Calculated properties

amorphous SiO₂ surface at a coverage of 4.1 F atoms per nm², C atom (bonded to H and 2 C; one of 3 alike) of intact adsorbed pyridine, coverage 0.69 per nm²
functional: HSE06 ΔSCF on r2SCAN+rVV10 geometries
remark: not checked against measurements; one small patch, and a learned potential made the glass; the surface is metastable, as it has a lower form
core-level C 1s binding-energy shift (relative to C bonded to H and 2 C in gaseous pyridine, 1.39 and 1.39 Å from its heavy neighbours): 0.95 eV